Computed values

PBE gives NaBiSn2O6 (P4mm) a harmonic mean of the directional hole effective masses of 1.054 m_0.
PBE gives InAlTe3 (P63/mmc) (at 6 GPa) (remark: doubtful) a density of states within about 0.2 eV of the Fermi energy of 0.129 states/eV per atom.
B3LYP predicts that ordered Cd0.5Hg0.5S (P3m1) has a calculated lowest direct band-gap energy E_dir of 1.356 eV.
r2SCAN gives TaZr2TiSi8 (Amm2) a density of 5.639 g/cc, a ⟨dNN⟩ of 2.531 Å, a lattice constant a of 7.255 Å, a length of lattice vector b of 3.604 Å, a c-axis length of 14.32 Å and a mean Ta-site bond distance (CN = 10) of 2.707 Å.
PBEsol gives a free-standing 2D crystal of ordered Sn0.75Ge0.25S2 (+1% uniaxial strain along a shortest lattice vector) a lattice constant a of 3.617 Å, a length of lattice vector b of 12.38 Å, a ⟨dNN⟩ of 2.501 Å, a geometric thickness (center to center of the outermost atoms) of 3.026 Å, a min. S–1NN distance of 2.397 Å and a longest S–neighbour distance in the first coordination sphere of 2.572 Å.
r2SCAN+D3(BJ) gives a free-standing 2D crystal of Sb2Te3 (+6% biaxial strain in its plane) a conduction band minimum below the vacuum level of 5.06 eV.
vdW-DF-C09 gives Ge2SbGaTe5 (P3m1) (+3% biaxial strain in the (0001) plane, other dimensions held) (remark: doubtful) a density of states within about 0.2 eV of the Fermi energy of 0.244 states/eV per atom.
PBEsol predicts that ordered ZnS0.5Te0.5 (R3m) (+1.6% biaxial strain in the (0001) plane) has a conduction-band effective mass of 0.11 m_0.
HSE06 gives ordered CdS0.5Se0.5 (Pmn21) a calculated lowest direct band-gap energy E_dir of 1.809 eV.
PBE predicts that ordered LiCl0.75Br0.25 (C2/m) (-1.2% biaxial strain in the (010) plane) has a conduction-band effective mass of 0.40 m_0.
SevenNet-l3i5 (machine-learned potential) gives Sr2TiRuO6 (I4/m) an atomic volume of 12.4 Å^3/atom.
PBEsol predicts that Mg3Al2O6 (R3m) (+1.6% biaxial strain in the (0001) plane) has a lattice constant a of 3.199 Å, a c-axis length of 39.97 Å, a density of 3.135 g/cc, a ⟨dNN⟩ of 1.931 Å, a min. O–1NN distance of 1.847 Å and a longest O–neighbour distance in the first coordination sphere of 2.057 Å.